Crystal & System & Functional & Remark & Result \\
\hline
gas-phase reaction [Ag(NEt2)]2 → 2 Ag(NEt2) & - & a collision-limit estimate on PBE0-D3(BJ) & not checked against measurements & upper-limit estimate of log10(k$_{∞}$ / s⁻¹) at T = 200 °C -1.1; upper-limit estimate of log10(k$_{∞}$ / s⁻¹) at T = 300 °C 2.7; upper-limit estimate of log10(k$_{∞}$ / s⁻¹) at T = 400 °C 5.3 \\
the gas-phase reaction Ge(Me-amd)2 → Ge(Me-amd) + Me-amd & Me-amd: N,N'-dimethylacetamidinato & a collision-limit estimate on ωB97M-V//PBE0-D3(BJ) & not checked against measurements & upper-limit estimate of log10(k$_{∞}$ / s⁻¹) at T = 200 °C -12.2; upper-limit estimate of log10(k$_{∞}$ / s⁻¹) at T = 300 °C -6.4; upper-limit estimate of log10(k$_{∞}$ / s⁻¹) at T = 400 °C -2.4 \\
gas-phase reaction SiMe3(NHMe) → SiMe3 + NHMe & - & a collision-limit estimate on ωB97M(2)//PBE0-D3(BJ) & not checked against measurements & upper-limit estimate of log10(k$_{∞}$ / s⁻¹) at T = 200 °C -28.6; upper-limit estimate of log10(k$_{∞}$ / s⁻¹) at T = 300 °C -20.4; upper-limit estimate of log10(k$_{∞}$ / s⁻¹) at T = 400 °C -14.6 \\
gas-phase reaction Bi(NH2)3 → Bi(NH2)2 + NH2 & - & a collision-limit estimate on PBE0-D3(BJ) & not checked against measurements & upper-limit estimate of log10(k$_{∞}$ / s⁻¹) at T = 200 °C -7.7; upper-limit estimate of log10(k$_{∞}$ / s⁻¹) at T = 300 °C -3.2; upper-limit estimate of log10(k$_{∞}$ / s⁻¹) at T = 400 °C 0.0 \\
gas-phase reaction [Y(iBu)3]2 → 2 Y(iBu)3 & - & a collision-limit estimate on ωB97M-V//PBE0-D3(BJ) & not checked against measurements & upper-limit estimate of log10(k$_{∞}$ / s⁻¹) at T = 200 °C -1.4; upper-limit estimate of log10(k$_{∞}$ / s⁻¹) at T = 300 °C 2.5; upper-limit estimate of log10(k$_{∞}$ / s⁻¹) at T = 400 °C 5.2 \\
the gas-phase reaction HfH(NMe2)3 → Hf(NMe2)3 + H & - & a collision-limit estimate on ωB97M-V//PBE0-D3(BJ) & not checked against measurements & upper-limit estimate of log10(k$_{∞}$ / s⁻¹) at T = 200 °C -22.4; upper-limit estimate of log10(k$_{∞}$ / s⁻¹) at T = 300 °C -15.6; upper-limit estimate of log10(k$_{∞}$ / s⁻¹) at T = 400 °C -10.8 \\
gas-phase reaction AsMe2(OMe) → AsMe2 + OMe & - & a collision-limit estimate on PBE0-D3(BJ) & not checked against measurements & upper-limit estimate of log10(k$_{∞}$ / s⁻¹) at T = 200 °C -12.5; upper-limit estimate of log10(k$_{∞}$ / s⁻¹) at T = 300 °C -7.1; upper-limit estimate of log10(k$_{∞}$ / s⁻¹) at T = 400 °C -3.4 \\
the gas-phase reaction Pd(MeCp)2 → Pd(MeCp) + MeCp & - & a collision-limit estimate on PBE0-D3(BJ) & not checked against measurements; a ground state's spin is unsure & upper-limit estimate of log10(k$_{∞}$ / s⁻¹) at T = 200 °C -6.0; upper-limit estimate of log10(k$_{∞}$ / s⁻¹) at T = 300 °C -1.4; upper-limit estimate of log10(k$_{∞}$ / s⁻¹) at T = 400 °C 1.8 \\
gas-phase reaction TiCl3(OSiMe3) → TiCl3 + OSiMe3 & - & a collision-limit estimate on CCSD(T)//PBE0-D3(BJ) & not checked against measurements & upper-limit estimate of log10(k$_{∞}$ / s⁻¹) at T = 200 °C -34.9; upper-limit estimate of log10(k$_{∞}$ / s⁻¹) at T = 300 °C -25.6; upper-limit estimate of log10(k$_{∞}$ / s⁻¹) at T = 400 °C -19.0 \\
gas-phase reaction TaCl2(NH2)3 → TaCl2(NH2)2 + NH2 & - & a collision-limit estimate on CCSD(T)//PBE0-D3(BJ) & not checked against measurements & upper-limit estimate of log10(k$_{∞}$ / s⁻¹) at T = 200 °C -19.9; upper-limit estimate of log10(k$_{∞}$ / s⁻¹) at T = 300 °C -13.1; upper-limit estimate of log10(k$_{∞}$ / s⁻¹) at T = 400 °C -8.4 \\
gas-phase reaction Hf(NEtMe)(OMe)3 → Hf(OMe)3 + NEtMe & - & a collision-limit estimate on CCSD(T)//PBE0-D3(BJ) & not checked against measurements & upper-limit estimate of log10(k$_{∞}$ / s⁻¹) at T = 200 °C -20.9; upper-limit estimate of log10(k$_{∞}$ / s⁻¹) at T = 300 °C -13.6; upper-limit estimate of log10(k$_{∞}$ / s⁻¹) at T = 400 °C -8.4 \\
gas-phase reaction ScCl3(CO) → ScCl3 + CO & - & a collision-limit estimate on CCSD(T)//PBE0-D3(BJ) & not checked against measurements & upper-limit estimate of log10(k$_{∞}$ / s⁻¹) at T = 200 °C 9.3; upper-limit estimate of log10(k$_{∞}$ / s⁻¹) at T = 300 °C 10.6; upper-limit estimate of log10(k$_{∞}$ / s⁻¹) at T = 400 °C 11.5 \\
gas-phase reaction TiCp2(NEt2)2 → TiCp2(NEt2) + NEt2 & - & a collision-limit estimate on ωB97M-V//PBE0-D3(BJ) & not checked against measurements & upper-limit estimate of log10(k$_{∞}$ / s⁻¹) at T = 200 °C 5.2; upper-limit estimate of log10(k$_{∞}$ / s⁻¹) at T = 300 °C 7.9; upper-limit estimate of log10(k$_{∞}$ / s⁻¹) at T = 400 °C 9.8 \\
gas-phase reaction Fe(dmae)3 → Fe(dmae)2 + dmae & dmae: 2-dimethylaminoethoxo & a collision-limit estimate on r²SCAN-D4//PBE0-D3(BJ) & not checked against measurements; a ground state's spin is unsure & upper-limit estimate of log10(k$_{∞}$ / s⁻¹) at T = 200 °C -8.2; upper-limit estimate of log10(k$_{∞}$ / s⁻¹) at T = 300 °C -3.1; upper-limit estimate of log10(k$_{∞}$ / s⁻¹) at T = 400 °C 0.5 \\
gas-phase reaction ZnClI → ZnCl + I & - & a collision-limit estimate on r²SCAN-D4//PBE0-D3(BJ) & not checked against measurements & upper-limit estimate of log10(k$_{∞}$ / s⁻¹) at T = 200 °C -17.7; upper-limit estimate of log10(k$_{∞}$ / s⁻¹) at T = 300 °C -11.8; upper-limit estimate of log10(k$_{∞}$ / s⁻¹) at T = 400 °C -7.6 \\
the gas-phase reaction ZrCl(OiPr)3 → Zr(OiPr)3 + Cl & - & a collision-limit estimate on r²SCAN-D4//PBE0-D3(BJ) & not checked against measurements & upper-limit estimate of log10(k$_{∞}$ / s⁻¹) at T = 200 °C -37.7; upper-limit estimate of log10(k$_{∞}$ / s⁻¹) at T = 300 °C -28.0; upper-limit estimate of log10(k$_{∞}$ / s⁻¹) at T = 400 °C -21.1 \\
gas-phase reaction ZnH(OEt) → ZnH + OEt & - & a collision-limit estimate on ωB97M(2)//PBE0-D3(BJ) & not checked against measurements & upper-limit estimate of log10(k$_{∞}$ / s⁻¹) at T = 200 °C -23.1; upper-limit estimate of log10(k$_{∞}$ / s⁻¹) at T = 300 °C -15.9; upper-limit estimate of log10(k$_{∞}$ / s⁻¹) at T = 400 °C -10.8 \\
gas-phase reaction TiCpH3 → TiCpH2 + H & - & a collision-limit estimate on ωB97M(2)//PBE0-D3(BJ) & not checked against measurements & upper-limit estimate of log10(k$_{∞}$ / s⁻¹) at T = 200 °C -8.2; upper-limit estimate of log10(k$_{∞}$ / s⁻¹) at T = 300 °C -3.7; upper-limit estimate of log10(k$_{∞}$ / s⁻¹) at T = 400 °C -0.4 \\
gas-phase reaction ZrH3 → ZrH2 + H & - & a collision-limit estimate on ωB97M(2)//PBE0-D3(BJ) & not checked against measurements; a ground state's spin is unsure & upper-limit estimate of log10(k$_{∞}$ / s⁻¹) at T = 200 °C -17.4; upper-limit estimate of log10(k$_{∞}$ / s⁻¹) at T = 300 °C -11.6; upper-limit estimate of log10(k$_{∞}$ / s⁻¹) at T = 400 °C -7.5 \\
gas-phase reaction SbH2(SiMe3) → SbH2 + SiMe3 & - & a collision-limit estimate on CCSD(T)//PBE0-D3(BJ) & not checked against measurements & upper-limit estimate of log10(k$_{∞}$ / s⁻¹) at T = 200 °C -10.3; upper-limit estimate of log10(k$_{∞}$ / s⁻¹) at T = 300 °C -5.4; upper-limit estimate of log10(k$_{∞}$ / s⁻¹) at T = 400 °C -2.0 \\
gas-phase reaction HfF(OMe)3 → Hf(OMe)3 + F & - & a collision-limit estimate on CCSD(T)//PBE0-D3(BJ) & not checked against measurements & upper-limit estimate of log10(k$_{∞}$ / s⁻¹) at T = 200 °C -54.7; upper-limit estimate of log10(k$_{∞}$ / s⁻¹) at T = 300 °C -41.8; upper-limit estimate of log10(k$_{∞}$ / s⁻¹) at T = 400 °C -32.7 \\
gas-phase reaction Hf(vinyl)Cl3 → HfCl3 + vinyl & - & a collision-limit estimate on ωB97M-V//PBE0-D3(BJ) & not checked against measurements & upper-limit estimate of log10(k$_{∞}$ / s⁻¹) at T = 200 °C -20.8; upper-limit estimate of log10(k$_{∞}$ / s⁻¹) at T = 300 °C -14.0; upper-limit estimate of log10(k$_{∞}$ / s⁻¹) at T = 400 °C -9.2 \\
the gas-phase reaction Ti(OMe)4(NH3) → Ti(OMe)4 + NH3 & - & a collision-limit estimate on ωB97M(2)//PBE0-D3(BJ) & not checked against measurements & upper-limit estimate of log10(k$_{∞}$ / s⁻¹) at T = 200 °C 12.1; upper-limit estimate of log10(k$_{∞}$ / s⁻¹) at T = 300 °C 12.9 \\
gas-phase reaction Nb(NtBu)I3 → Nb(NtBu)I2 + I & - & a collision-limit estimate on ωB97M-V//PBE0-D3(BJ) & not checked against measurements; unsure, as CCSD(T) disagrees & upper-limit estimate of log10(k$_{∞}$ / s⁻¹) at T = 200 °C -12.9; upper-limit estimate of log10(k$_{∞}$ / s⁻¹) at T = 300 °C -7.4; upper-limit estimate of log10(k$_{∞}$ / s⁻¹) at T = 400 °C -3.5 \\
the gas-phase reaction Al(OtBu)3 → Al(OtBu)2 + OtBu & - & a collision-limit estimate on r²SCAN-D4//PBE0-D3(BJ) & not checked against measurements & upper-limit estimate of log10(k$_{∞}$ / s⁻¹) at T = 200 °C -29.9; upper-limit estimate of log10(k$_{∞}$ / s⁻¹) at T = 300 °C -20.9; upper-limit estimate of log10(k$_{∞}$ / s⁻¹) at T = 400 °C -14.6 \\
gas-phase reaction MnCp(CO)2(PF3) → MnCp(CO)(PF3) + CO & - & a collision-limit estimate on r²SCAN-D4//PBE0-D3(BJ) & not checked against measurements; a ground state's spin is unsure & upper-limit estimate of log10(k$_{∞}$ / s⁻¹) at T = 200 °C -8.3; upper-limit estimate of log10(k$_{∞}$ / s⁻¹) at T = 300 °C -3.5; upper-limit estimate of log10(k$_{∞}$ / s⁻¹) at T = 400 °C -0.2 \\
gas-phase reaction AlH2(iPr) → AlH2 + iPr & - & a collision-limit estimate on ωB97M(2)//PBE0-D3(BJ) & not checked against measurements & upper-limit estimate of log10(k$_{∞}$ / s⁻¹) at T = 200 °C -15.0; upper-limit estimate of log10(k$_{∞}$ / s⁻¹) at T = 300 °C -9.2; upper-limit estimate of log10(k$_{∞}$ / s⁻¹) at T = 400 °C -5.1 \\
the gas-phase reaction [AlH2(vinyl)]2 → 2 AlH2(vinyl) & - & a collision-limit estimate on ωB97M-V//PBE0-D3(BJ) & not checked against measurements & upper-limit estimate of log10(k$_{∞}$ / s⁻¹) at T = 200 °C 4.9; upper-limit estimate of log10(k$_{∞}$ / s⁻¹) at T = 300 °C 7.5; upper-limit estimate of log10(k$_{∞}$ / s⁻¹) at T = 400 °C 9.2 \\
the gas-phase reaction ZrCl4 → ZrCl3 + Cl & - & a collision-limit estimate on ωB97M-V//PBE0-D3(BJ) & not checked against measurements & upper-limit estimate of log10(k$_{∞}$ / s⁻¹) at T = 200 °C -34.9; upper-limit estimate of log10(k$_{∞}$ / s⁻¹) at T = 300 °C -25.8; upper-limit estimate of log10(k$_{∞}$ / s⁻¹) at T = 400 °C -19.4 \\
gas-phase reaction SiF3(OiPr) → SiF2(OiPr) + F & - & a collision-limit estimate on r²SCAN-D4//PBE0-D3(BJ) & not checked against measurements & upper-limit estimate of log10(k$_{∞}$ / s⁻¹) at T = 200 °C -55.7; upper-limit estimate of log10(k$_{∞}$ / s⁻¹) at T = 300 °C -42.9; upper-limit estimate of log10(k$_{∞}$ / s⁻¹) at T = 400 °C -33.9 \\
gas-phase reaction FeI2 → FeI + I & - & a collision-limit estimate on CCSD(T)//PBE0-D3(BJ) & not checked against measurements; a ground state's spin is unsure; a large T1 diagnostic & upper-limit estimate of log10(k$_{∞}$ / s⁻¹) at T = 200 °C -22.9; upper-limit estimate of log10(k$_{∞}$ / s⁻¹) at T = 300 °C -16.1; upper-limit estimate of log10(k$_{∞}$ / s⁻¹) at T = 400 °C -11.2 \\
gas-phase reaction YEtCl2 → YCl2 + Et & - & a collision-limit estimate on CCSD(T)//PBE0-D3(BJ) & not checked against measurements & upper-limit estimate of log10(k$_{∞}$ / s⁻¹) at T = 200 °C -11.3; upper-limit estimate of log10(k$_{∞}$ / s⁻¹) at T = 300 °C -6.0; upper-limit estimate of log10(k$_{∞}$ / s⁻¹) at T = 400 °C -2.3 \\